Simulation summary

- amorphous SiO2 with 4.1 OH/nm², reaction Mo(CO)6 → Mo(CO)5* + CO at a full inhibitor layer of 1,2,4-triazole (bound by triazole + OH* → C2H2N3* + H2O; 3.4 per nm²), less one molecule per cell,, cell footprint 1.45 nm²: r²SCAN+rVV10 (remark: not checked against measurements; one patch of a glass that a learned potential made; the slab has a lower form) ΔE‡ relative to the separated reactants 1.08 eV, reaction barrier from the adsorbed state 1.77 eV, ΔE‡ shift of the TS level by the inhibitor (inhibited − uninhibited, best site on each) 0.71 eV, adsorbed-product state energy with respect to the isolated reactants 0.67 eV, energy of the separated products relative to the separated reactants 0.99 eV
- hydroxylated α-Al2O3 substrate, (0001) face, bridging OH site density 15.3 nm⁻², reaction O-H* + HfI4 → O-HfI3* + HI (first ligand exchange), cell cross-section 1.37 nm² parallel to the surface: rev-vdW-DF2//r²SCAN+rVV10 (remark: r2SCAN+rVV10 missed its lab check on barriers; a lower path may exist) ΔETS with reactants at infinite separation as reference -0.94 eV, energy barrier of the reverse surface reaction, from adsorbed products 0.80 eV
- amorphous HfO2 with 6.7 OH/nm², reaction O-H* + MoO2Cl2 → O-MoO2Cl* + HCl at a full inhibitor layer of 3-hexyne (bound by hexyne + H* → C6H11*; 2.5 per nm²), cell footprint 1.19 nm²: rev-vdW-DF2//r²SCAN+rVV10 (remark: not checked against measurements; an unconfirmed saddle; one patch of a glass that a learned potential made) ΔE‡ relative to the separated reactants 0.44 eV, reaction barrier from the adsorbed state 0.75 eV, ΔE‡ shift of the TS level by the inhibitor (inhibited − uninhibited, best site on each) 1.24 eV
- amorphous Si3N4 with surface densities of 4.3 NH2 and 4.3 NH per nm², reaction [CHO2]* + Mo(CO)6 → [CHO2]Mo(CO)5* + CO at a full inhibitor layer of HCOOH (bound by HCOOH + NH2* → CHO2* + NH3; 4.3 per nm²), cell footprint 1.16 nm²: rev-vdW-DF2//r²SCAN+rVV10 (remark: not checked against measurements; an unconfirmed saddle; its edge-sharing tetrahedra may be unusually reactive; one patch of a glass that a learned potential made; the slab has a lower form) ΔE‡ relative to the separated reactants 0.91 eV, reaction barrier from the adsorbed state 1.37 eV
- clean TiN(100), reaction MoO2Cl2 → MoO2Cl* + Cl* at a full inhibitor layer of CF3COOH (bound by CF3COOH → C2O2F3* + ½ H2; 5.6 per nm²), cell footprint 1.78 nm²: r²SCAN+rVV10 (remark: not checked against measurements; a higher saddle may lie on the way; its electronic state is in doubt) ΔE‡ relative to the separated reactants 2.74 eV, reaction barrier from the adsorbed state 3.04 eV, ΔE‡ shift of the TS level by the inhibitor (inhibited − uninhibited, best site on each) 6.69 eV
- bare W(110), reaction [C3H7O]* + HfCl4 → Cl* + [C3H7O]HfCl3 at a full inhibitor layer of isopropanol (bound by iPrOH → C3H7O* + ½ H2; 4.0 per nm²), 1.48 nm² cell: r²SCAN+rVV10 (remark: not checked against measurements; a higher saddle may lie on the way; an unconfirmed saddle) ΔE‡ relative to the separated reactants 0.85 eV, reaction barrier from the adsorbed state 1.22 eV
- clean Ru(0001), reaction Ru(chd)(CO)3 → Ru(chd)(CO)2* + CO* (Ru(chd)(CO)3 = tricarbonyl(1,3-cyclohexadiene)ruthenium) at a full inhibitor layer of butanal (bound by butanal → C4H7O* + ½ H2; 3.8 per nm²), cell footprint 1.57 nm²: rev-vdW-DF2//r²SCAN+rVV10 (remark: not checked against measurements; an unconfirmed saddle) ΔE‡ relative to the separated reactants 0.71 eV, reaction barrier from the adsorbed state 1.33 eV, ΔE‡ shift of the TS level by the inhibitor (inhibited − uninhibited, best site on each) 4.14 eV